Calculated properties

| crystal | space group | theory | result |
|---|---|---|---|
| LaPt$_2$AuSi | #129 | DFT-r2SCAN | reflectance dip wavelength 510 nm; reflectivity at the bottom of the spectral dip 37 % |
| RhB | #194 | DFT-r2SCAN | width of the hyperbolic region 0.00 eV; average interband contribution to Im(ε) in the 800–2500 nm range 9.7 |
| Rb$_2$ZnNp$_3$O$_{12}$ | #12 | DFT-HSE06 | calculated smallest direct gap 2.90 eV |
| UPdGe | #62 | DFT-r2SCAN | n(U 6d) per atom summed over filled states 2.5; centroid of the occupied U 6d PDOS (E$_F$ = 0) -2.93 eV; n(U 5f) per atom summed over filled states 3.0; centroid of the occupied U 5f PDOS (E$_F$ = 0) -0.64 eV; n(Pd 4d) per atom summed over filled states 9.1; centroid of the occupied Pd 4d PDOS (E$_F$ = 0) -3.68 eV |
| Rb$_5$GaAs$_2$ | #166 | r²SCAN+rVV10 | magnitude of the As quadrupole coupling constant 94.4 MHz; highest pure quadrupole resonance frequency of arsenic 47.2 MHz |
| Ca$_2$MnRh$_4$Ge$_3$ | #115 | DFT-r2SCAN | log-log slope of magnetic moment versus volume 0.36; bulk modulus −V(∂P/∂V) 124 GPa |
| MgCo2In5 | P42/m | DFT-r2SCAN | enthalpy of formation -0.06 eV per atom |
| BaRu$_2$B$_2$ | #139 | DFT-r2SCAN | bulk resistivity times mean free path along the axis where the product is largest 195 ×10⁻¹⁶ Ω m² |
| Na3LiZnRuO6 | C2 | DFT-r2SCAN | Curie-Weiss temperature θ$_{CW}$ 76 K |
| La$_2$Ni$_3$Ga$_2$ | #63 | DFT-r2SCAN | calculated band gap 0.00 eV |
| CuMgGe2O6 | C2/c | DFT-r2SCAN | hole eff. mass (b direction) 3.3 m_e; effective mass of holes at an angle of 10° to [10−1] 12 m_e; effective mass of holes at an angle of 25° to [101] 28 m_e |
| CaAu6Ge2 | P4/mmm | DFT-r2SCAN | reflectivity at 450 nm 58 %; reflectivity at 550 nm 58 %; reflectivity at 633 nm 63 %; reflectivity at 650 nm 63 % |
| GaBO$_3$ | #62 | DFT-r2SCAN | B/G ratio 2.04; P-wave velocity V$_P$ 8.34 km s⁻¹; v$_t$ 4.54 km s⁻¹; Debye sound velocity v$_D$ 5.07 km s⁻¹; Debye temperature 730 K; lower limit of lattice thermal conductivity 2.3 W/(m K) |
| Sn$_4$Sb$_3$ | #166 | r²SCAN+rVV10 | perceptual lightness L* 94; a* coordinate in CIELAB color space -1; yellowness (b*) -1; C* (CIELAB color) 1 |
| Mn$_2$AuGe$_2$ | #51 | DFT-r2SCAN | average Bader charge of Mn 0.60 e; average Bader charge of Au -0.57 e; average Bader charge of Ge -0.32 e |
| RhPt$_4$Cu$_4$ | #139 | DFT-r2SCAN | average Bader charge of Rh 0.08 e; average Bader charge of Pt -0.33 e; average Bader charge of Cu 0.31 e |